Simulation summary

Task: estimate the PBE result for ordered Sn$_{0.25}$Si$_{0.75}$C in R3m, rhombohedral.
Answer: m$_{e}$* 0.31 m₀

Task: estimate the MACE-MPA-0+D3(BJ) (machine-learned potential) result for neutral aluminum on the sulfur site (Al$_{\mathrm{S}}$) in ordered AlSe$_{0.5}$S$_{0.5}$ in P$\bar{6}$m2, hexagonal (72-atom cell, chemical potentials of the pure elements).
Answer: ΔE$_{f}$ 3.85 eV

Q: What does PBEsol give for the (100) surface plane of LiCuO$_{2}$ in C2/m, monoclinic (t$_{film}$ = 12.5 Å)?
A: The ionization potential is 6.04 eV.

Task: estimate the MACE-MPA-0 (machine-learned potential) result for TaMo$_{2}$N$_{3}$ in R32, rhombohedral.
Answer: polycrystalline transverse sound velocity 3.850 km s⁻¹ and Debye temperature from elastic wave velocities 590.5 K

Q: What does rev-vdW-DF2 give for a sheet of CuPbO$_{2}$ in P4mm, tetragonal (2-layer) (remark: doubtful)?
A: The WF is 5.76 eV.

Q: What does LDA give for the neutral aluminum vacancy (V$_{\mathrm{Al}}$) (site 4 of 4) in TiNb$_{2}$Al$_{9}$ in C2/m, monoclinic (simulation box of 24 atoms)?
A: The density of electronic states g(E) within roughly 0.4 eV on either side of the Fermi level is 0.450 states/eV per atom.

Q: What does PET-OMAD-S (machine-learned potential) give for the (110) surface plane of RuCuAl$_{2}$ in Cmme, orthorhombic (t$_{film}$ = 8.7 Å)?
A: The specific surface energy is 1.81 J m-2.

Q: What does AM05 give for the (10$\bar{1}$0) surface plane of ScNbC$_{2}$ in R$\bar{3}$m, rhombohedral (t$_{film}$ = 5.5 Å)?
A: The density of electronic states g(E) within roughly 0.2 eV on either side of the Fermi level is 0.689 states/eV per atom.

Q: What does PBEsol give for Mg3ZnCd2Te6 in Cm?
A: The m$_{e}$* is 0.11 m₀.

Task: estimate the PET-OMat-S (machine-learned potential) result for the (010) surface of InGaAlN3 in Cm (6.5 Å film).
Answer: specific surface energy 1.63 J m-2

Q: What does PBE+U give for LiNiOS in R3m?
A: The density of electronic states g(E) within roughly 0.2 eV on either side of the Fermi level is 0.602 states/eV per atom and the mean Fermi speed is 2.661 10⁵ m/s.

Task: estimate the vdW-DF-cx result for a sheet of InCl.
Answer: ionization potential 5.34 eV